{"compound": "monoclinic hafnium dioxide", "space_group": "P2₁/c", "system": "pair made of Ba substituting for Hf and W substituting for Hf, charge +1, spin 1/2, about C1 symmetry, nucleus: Hf with 7 O at 1.97 to 2.62 Å, 2.25 Å from the atom with the most spin", "method": "HSE06", "remark": "a lower, rearranged state exists; the isotropic part lacks core polarization", "isotropic ¹⁷⁷Hf hyperfine coupling a [MHz]": -23.4, "axial ¹⁷⁷Hf hyperfine coupling b (A∥ = a + 2b) [MHz]": 0.53}